Calculated properties

DFT-r2SCAN run on beta-Si₃N₄, nearest-neighbor Va_N–C_Si pair (remark: C_Si–v_N can rearrange into a lower defect) finished: (3+/1+) defect level above the top of the valence band = 0.14 eV, (1+/0) defect level above the top of the valence band = 2.44 eV, (0/1-) defect level above the top of the valence band = 3.03 eV, (1-/2-) defect level above the top of the valence band = 3.17 eV
PBE0 run on β-Ga2O3 (C2/m), C on O's site next to a vacancy of O (remark: the host may rearrange around C_O–v_O(+4)) finished: (4+/2+) defect level above the top of the valence band = 2.07 eV